D022 VNi3 (double counting: fixed, kelvin: 600) was studied in PBEsol+DMFT at 600 K with a fixed double counting, where its smaller of the magnetic-ion shares of the valence and conduction band edge states in DMFT, taken as 0 when no gap exists or a wide band sets it equals 0.0 %.
AgAl(SeO4)2 (C2/m) was studied in r²SCAN, where its cell volume per atom equals 13 Å3/atom.
Within r²SCAN, LiEuO2 (P2_1/c) is found to have a D_calc of 5.75 g/cc, a ΔE vs. competing phases of 28 meV per atom and a cohesive energy E_c of 5.04 eV/atom.
Within r2SCAN+U, La2RuVO6 (P21/c) is found to have a cell volume per atom of 12 Å3/atom.